LDA run on Li4PCl (R-3m), ε_biax = -1% in the (0001) plane (remark: doubtful) finished: harmonic average of the effective mass of holes over crystal directions = 0.448 mₑ
PBE run on Pb2ZnSSe2 (Cm) (remark: doubtful) finished: harmonic average of the effective mass of holes over crystal directions = 0.561 mₑ
rev-vdW-DF2 run on Sn3S2Se (C2/m), ε_[001] = +2%, uniaxial (remark: doubtful: the gap is so narrow that the bands may be inverted) finished: harmonic average of the effective mass of holes over crystal directions = 0.125 mₑ
PBEsol run on ordered Ge1.5Si1.5N4 (Pm), ε_biax = +0.75% in the (001) plane finished: harmonic average of the effective mass of holes over crystal directions = 1.201 mₑ, ⟨σ∥⟩ (tension positive) = 2.986 GPa
PBE run on strontium calcium hafnium oxide (SrCaHf2O6) (P4/mmm) (remark: doubtful) finished: harmonic average of the effective mass of holes over crystal directions = 1.241 mₑ
revPBE run on lead tin hafnium oxide (PbSnHf2O6) (P4/mmm) (remark: doubtful) finished: harmonic average of the effective mass of holes over crystal directions = 0.468 mₑ
PBE run on Al7P2As5 (R3m), +1% biaxial (0001) strain at constant perpendicular cell length finished: harmonic average of the effective mass of holes over crystal directions = 0.260 mₑ
PBE run on zirconium molybdenum oxide (ZrMo2O8), two-dimensional structure, +1% in-plane biaxial strain (remark: doubtful) finished: harmonic average of the effective mass of holes over crystal directions = 5.732 mₑ
LDA run on yttrium scandium gallium nitride (Y2ScGaN4) (P4mm), constrained to the Y2ScInN4 lattice finished: harmonic average of the effective mass of holes over crystal directions = 0.349 mₑ
LDA run on indium aluminum gallium oxide (In2AlGaO6) (R3), sheared by +1.5% between the [1-100] and [0001] axes (remark: doubtful) finished: harmonic average of the effective mass of holes over crystal directions = 1.545 mₑ
rev-vdW-DF2 run on ordered MoSe0.5Te1.5 (P3m1), ε_biax = -0.75% in the (0001) plane finished: harmonic average of the effective mass of holes over crystal directions = 2.054 mₑ, elastic strain energy = 1.506 meV atom⁻¹, ⟨σ∥⟩ (tension positive) = -1.264 GPa
rev-vdW-DF2 run on ordered Ge0.25Si0.75O2 (C2) finished: harmonic average of the effective mass of holes over crystal directions = 2.265 mₑ
PBE run on Ba4TeSe3 (Pm-3m) finished: harmonic average of the effective mass of holes over crystal directions = 0.449 mₑ, Hill shear modulus = 19.83 GPa, modulus of elasticity (Hill average) = 49.75 GPa, second-order elastic constant C11 = 76.26 GPa, second-order elastic constant C12 = 12.47 GPa
PBEsol run on Cd2ZnTe3 (Imm2), -3% biaxial strain in the (010) plane finished: harmonic average of the effective mass of holes over crystal directions = 0.167 mₑ, ⟨σ∥⟩ (tension positive) = -2.223 GPa
GFN1-xTB (tight binding) run on AlB7N8 (Cmm2), -1.5% [100] uniaxial strain, lateral dimensions fixed (remark: doubtful) finished: harmonic average of the effective mass of holes over crystal directions = 1.024 mₑ
PBE run on HfSi2N4 (Cc), ε_[100] = -3.6%, uniaxial finished: harmonic average of the effective mass of holes over crystal directions = 2.062 mₑ, elastic strain energy = 12.13 meV atom⁻¹, uniaxial stress (tension positive) = -10.00 GPa
PBE run on CdHg2Zn5S8 (Pm) finished: harmonic average of the effective mass of holes over crystal directions = 0.408 mₑ
GLLB-SC run on Ga2PAs (P3m1), on the lattice of Al2PAs finished: harmonic average of the effective mass of holes over crystal directions = 0.197 mₑ
PBEsol run on ScAlO3 (C2/m), -1.5% biaxial strain in the (001) plane finished: harmonic average of the effective mass of holes over crystal directions = 2.012 mₑ
LAK run on karrooite (MgTi2O5) (Cmcm) finished: harmonic average of the effective mass of holes over crystal directions = 1.082 mₑ
PBEsol run on scandium aluminum indium nitride (Sc2AlInN4) (Pmm2), -2.4% biaxial (001) strain at constant perpendicular cell length finished: harmonic average of the effective mass of holes over crystal directions = 0.579 mₑ, ⟨σ∥⟩ (tension positive) = -13.97 GPa
rev-vdW-DF2 run on ordered In0.5Ga0.5S (P3m1) finished: harmonic average of the effective mass of holes over crystal directions = 0.327 mₑ
PBEsol run on gallium aluminum oxide (GaAlO3) (R3c), ε_[0001] = -1.5%, uniaxial finished: harmonic average of the effective mass of holes over crystal directions = 1.657 mₑ, elastic strain energy = 2.288 meV atom⁻¹, uniaxial stress (tension positive) = -5.086 GPa
LDA run on ordered Zn0.75Hg0.25Te (P6_3mc) finished: harmonic average of the effective mass of holes over crystal directions = 0.152 mₑ